{"compound": "β-silicon nitride", "system": "nitrogen vacancy defect next to an oxygen-on-nitrogen substitution (v_N–O_N), charge +1, spin 1/2, on the N site with 3 Si at a mean 1.73 Å and the N site with 3 Si at a mean 1.74 Å, about Cs symmetry, nucleus: N with 3 Si at 1.72 to 1.74 Å, 3.52 Å from the atom with the most spin, mean of 2 alike", "method": "DD-PBE0 on HSE06 geometries", "remark": "this charge is never the stable one", "isotropic ¹⁴N hyperfine coupling a [MHz]": 9.86, "axial ¹⁴N hyperfine coupling b (A∥ = a + 2b) [MHz]": 2.04, "quadrupole coupling eQVzz/h of ¹⁴N [MHz]": -2.33, "net spin on the atom (in its Voronoi cell) [electrons]": 0.039}